Computed values

* one N2 molecule on free-standing graphene with a divacancy whose 4 rim atoms are replaced by N: r²SCAN+rVV10 (remark: r2SCAN+rVV10 missed its lab check on the few such cases measured; one such state, which may not be the lowest) relative energy of the dissociated chemisorbed state (free-gas reference) 4.83 eV
* one Ne atom on free-standing monolayer 1H-MoS2 with a vacancy of one Mo and all its six S neighbours: HSE06-D3(BJ) on r²SCAN+rVV10 geometries (remark: r2SCAN+rVV10 missed its lab check on the few such cases measured; the empty opening is metastable; partly strain, at r2SCAN+rVV10's lattice constant) saddle-point energy for passage through the sheet, referenced to the gas phase 0.37 eV, activation energy for permeation from the physisorbed state 0.42 eV
* one H2O molecule on freestanding 1H-MoS2 monolayer with a one-ring vacancy cluster of three Mo and three S atomic columns: HSE06-D3(BJ) on r²SCAN+rVV10 geometries (remark: r2SCAN+rVV10 missed its lab check on the few such cases measured; the empty sheet may be in a higher spin state; one such state, which may not be the lowest) E(chemisorbed) − E(free gas) -1.99 eV